Simulation summary

Crystal  Space group  Case  Functional  Remark  Result
cubic BaTiO3  Pm-3m  +4.5% uniaxial strain along [001]  PET-MAD-S 1.6 (machine-learned potential)  -  strain energy 17.26 meV/atom; uniaxial normal stress (compression negative) 9.186 GPa
Zr5C2N3  R-3m  +3% biaxial strain in the (0001) plane  PET-OMAD-S (machine-learned potential)  -  strain energy 27.54 meV/atom; half-trace of the in-plane stress tensor (compression negative) 11.48 GPa
CrTaO4  I4_1md  +1.6% biaxial strain in the (110) plane  CHGNet 0.3.0 (machine-learned potential)  -  strain energy 3.511 meV/atom; half-trace of the in-plane stress tensor (compression negative) 3.191 GPa
ordered In0.5Ga0.5P  P3m1  +2.4% biaxial strain in the (0001) plane, other dimensions held  GFN1-xTB (tight binding)  -  strain energy 13.40 meV/atom; half-trace of the in-plane stress tensor (compression negative) 3.516 GPa
nevskite (BiSe)  -  -1.6% biaxial strain in the (0001) plane  DFT (LDA)  -  strain energy 3.919 meV/atom; half-trace of the in-plane stress tensor (compression negative) -1.364 GPa
tetragonal HfO2  -  -3.6% biaxial strain in the (001) plane  DFT-PBEsol  doubtful  strain energy 57.99 meV/atom
InGa2As3  P3m1  +0.8% biaxial strain in the (10-10) plane  PBEsol+D4  -  strain energy 1.178 meV/atom; half-trace of the in-plane stress tensor (compression negative) 1.004 GPa
Ba2LaNbO6  C2/m  +3% uniaxial strain along [001]  vdW-DF-cx  -  strain energy 7.208 meV/atom; uniaxial normal stress (compression negative) 4.870 GPa